First-principles data

Compound, Symmetry, System, Theory, Remark, Result
triclinic C6H8B2O4, P-1, +1.2% biaxial strain in the (010) plane, HSE06+D3, -, "calculated smallest direct gap 4.467 eV; energy relative to the unstrained cell 0.117 meV/atom; mean in-plane stress, positive in tension 0.398 GPa"
tetragonal W5Ge3, I4/mcm, +1.5% shear strain between [100] and [001], r²SCAN, -, mean distance to the nearest neighbour 2.562 Å; shortest distance from Ge to its first shell of neighbours 2.510 Å; longest distance from Ge to its first shell of neighbours 2.861 Å
tetragonal VMoPt8, P4/m, -, r²SCAN, -, bulk modulus 277 GPa
SnV4CGe4, I-4m2, -, BEEF-vdW, -, magnetic moment 0.41 μB/atom
trigonal Hf3TiP4, P3m1, -, LAK, -, density of states within about 0.4 eV of the Fermi level 0.301 states/eV per atom
ZrPd5Zn, P4/mmm, -, HSE, doubtful, elastic constant C33 166.4 GPa
orthorhombic La4NiO8, Cmmm, -, HSEsol, -, calculated smallest direct gap 2.069 eV
Pt5ZnP, P4/mmm, at 10 GPa, OFR2, -, volume 14.3 Å³/atom
tetragonal RuAl2, I4/mmm, -1% uniaxial strain along [110], r²SCAN, -, mean transverse strain 0.230 %
cubic carbon diselenide, Pa-3, at 1.5 GPa, GW (G₀W₀@PBE), -, calculated band gap 3.68 eV
W2CoAg, Pmm2, at 2 GPa, r²SCAN, -, density of states within about 0.2 eV of the Fermi level 0.768 states/eV per atom; mean Fermi velocity 3.399 10⁵ m/s
hexagonal ZrMnGe, P-62m, -, PET-OMat-S (machine-learned potential), -, formation energy -0.59 eV/atom
Fe7InN2, Fm-3m, "+1.5% biaxial strain in the (001) plane, other dimensions held", GGA-PBEsol, -, density of states within about 0.2 eV of the Fermi level 1.231 states/eV per atom; spin polarisation near the Fermi level -43.76 %; largest spin moment on one atom 3.012 μB; energy relative to the unstrained cell 4.612 meV/atom
orthorhombic OsRhPtNi, Pmmm, "+3.6% biaxial strain in the (010) plane, other dimensions held", r²SCAN, -, "density of states within about 0.2 eV of the Fermi level 1.564 states/eV per atom; mean Fermi velocity 2.885 10⁵ m/s; energy relative to the unstrained cell 65.00 meV/atom; mean in-plane stress, positive in tension 19.52 GPa"
monoclinic VPtSe4, C2/m, on the lattice of MnPtSe4, HSE, -, magnetic moment 0.25 μB/atom
triclinic C18H10Cl2O2Se2, P-1, -, MACE-MPA-0+D3(BJ) (machine-learned potential), without LO-TO splitting, highest zone-center phonon 3139 cm-1